| crystal | space group | case | theory | remark | substitution energy [eV] |
|---|---|---|---|---|---|
| cubic inverse perovskite Ca3GeO | - | W on the Ca site, 1-in-24 replacement | PBEsol | doubtful | 5.41 |
| VCo3 | Pm-3m | As substituting for Co, 1 in 24 | PET-OMat-S (machine-learned potential) | - | -0.06 |
| CdGePAs | Cc, no. 9 | Se on the P site, 1-in-8 replacement | MACE-MPA-0+D3(BJ) (machine-learned potential) | - | -0.24 |
| Pb7S4Se3 | P1, no. 1 | Te on the Se site (site 2 of 3), 1-in-6 replacement | PET-OMat-S (machine-learned potential) | - | 0.59 |
| AuBaO2 | P6_3/mmc, no. 194 | S on the O site, 1-in-16 replacement | LDA | doubtful: it includes the strain energy of another functional's geometry | 1.94 |
| InLa3O6 | Cmc2_1, no. 36 | Pb on the In site, 1-in-4 replacement | PBEsol | - | 1.93 |
| ilmenite-type VCuO3 | R-3, no. 148 | Ga on the Cu site, 1-in-8 replacement | PBEsol | - | -1.29 |
| In2Zr9Sc | P4/mmm, no. 123 | Pb on the In site, 1-in-4 replacement | PBEsol | - | 0.26 |